Calculated properties

With DFT (r2SCAN), we obtain for Sc2Rh3Au3 (space group Pmmm) a surface energy of the most stable facet and termination of 1.12 J/m² and a work function of the most stable termination of the lowest-energy surface of 4.50 eV. Calculations on Tb4Zn5Ge6 (space group Cmc21) with RPBE yield a CH3 adsorption energy using the revised PBE functional of Hammer, Hansen and Nørskov of 0.23 eV. With DFT (r2SCAN), we obtain for K2CeTe3O12 (space group R-3m) a volume of 16.2 Å³/atom. Calculations on GdIn3 (space group Pm-3m) with DFT (r2SCAN) yield a volume of 24.8 Å³/atom.